Computed values

| Crystal | Symmetry | System | experiment | Functional | Remark | Result |
|---|---|---|---|---|---|---|
| Fe2GdGe2 | I4/mmm, no. 139 | - | - | r²SCAN | - | N(E) within ~0.2 eV of EF 0.586 states/eV per atom; spin polarisation of the electronic states near the Fermi level -42.57 %; largest atomic spin magnetic moment 6.850 Bohr magnetons |
| Ca2ZrTiO6 | P4/mmm | - | - | GGA-PBEsol | - | formation energy per atom -3.2 eV/atom |
| alpha-AlF3 | R-3c, no. 167 | at the lattice parameters of GaF3 | - | r²SCAN | - | Hill-averaged shear modulus GH 66.47 GPa; Hill Young's modulus EH 113.5 GPa; elastic tensor component C11 98.13 GPa; elastic tensor component C12 -54.09 GPa; elastic tensor component C13 16.09 GPa |
| Co2IrMn2Ta | Pmma, no. 51 | - | - | GGA-PBE | - | volume per atom 13 Å³/atom |
| Fe2MnNi2Pd3 | Pmmm, no. 47 | - | - | DFT-LDA | not the ground state | N(E) within ~0.2 eV of EF 1.143 states/eV per atom; spin polarisation of the electronic states near the Fermi level -1.35 %; largest atomic spin magnetic moment 2.577 Bohr magnetons |
| Sn4Ta4C5Ge3 | P3m1 | - | - | GGA-PBE | - | N(E) within ~0.4 eV of EF 0.545 states/eV per atom |
| ordered W0.5Mo0.5Ge0.5Si1.5 | Amm2, no. 38 | - | - | GGA-PBEsol | - | N(E) within ~0.2 eV of EF 0.101 states/eV per atom |
| SSeW | - | free-standing 2D crystal, uniaxially strained by -0.75% along a shortest lattice vector | - | GGA-PBEsol | - | average nearest-neighbor distance 2.439 Å; vertical height h between the lowest and highest atoms 3.251 Å; d_min(W–first shell) 2.401 Å; distance from W to its farthest first-shell neighbor 2.521 Å; in-plane strain perpendicular to the loading direction 0.138 % |
| ordered W0.5Mo0.5Se2 | P-3m1, no. 164 | under biaxial strain of +3% in the (0001) plane | - | GFN1-xTB (tight binding) | - | strain energy 18.30 meV/atom; mean in-plane stress (negative in compression) 4.814 GPa |
| 2H-AlP | - | - | AlP (F-43m): Debye temperature 687 K (300 K) | GGA-PBE | - | θD from elastic constants 535.5 K |
| ordered Hf0.25Zr0.75Se2 | P-43m, no. 215 | - | - | GFN1-xTB (tight binding) | - | calculated Eg^dir 0.478 eV |
| HgZn3Se2Te2 | P3m1 | +3% biaxial strain in the (0001) plane | - | HSE06+D3(BJ) | - | calculated Eg^dir 0.537 eV |